First-principles data

Crystal	Symmetry	Case	Method	Remark	Result
tetragonal Al₂SiS	I-42d	-	HSE06	-	CBM effective mass 0.34 m_0
tetragonal Pb₄SnSSe₄	I4/m	(1 1 0) face, 13.5 Å film	HSE06	-	E_vac − E_CBM 3.4 eV
monoclinic ordered CoSn₀.₅Ge₀.₅	P2₁/c	(0 0 1) face, 8.1 Å film	PBEsol	-	average nearest-neighbor distance 2.367 Å; distance between the top and bottom atomic planes of the slab 7.835 Å; min. internuclear distance 2.290 Å
trigonal Zr₃TiSeTe₇	P3m1	I atom occupying a Te lattice site (site 6 of 7), 1 in 21	HSE06+D3(BJ)	-	mean density of states in a window of roughly ±0.4 eV centred on E_F 0.302 states/eV per atom
monoclinic Sr₂CaPbSe₄	P2/m	neutral Sr vacancy (site 2 of 2), 32-atom cell	HSE06	-	calculated largest gap near E_F 2.705 eV; calculated E_LUMO − E_HOMO 0.000 eV
orthorhombic ordered WSe₀.₅Te₁.₅	Pmc2₁	nanosheet, 2 layers	HSE12s	-	calculated smallest valence-to-conduction band gap at the same k-point 1.203 eV
orthorhombic Y₃GaSe₂	Immm	-	PBEsol	-	calculated energy gap 0.0 eV
Hf₃Zr₂S₄Se₆	-	Sb atom occupying a Hf lattice site (next to 6 Se) in a sheet, 1 in 6	PBEsol	doubtful: the moment doesn't fit the electron count, so bands are partly filled on this k-mesh	net magnetic moment of the simulation cell (spin only) 0.593 μ_B; highest spin moment of any atom 0.059 μ_B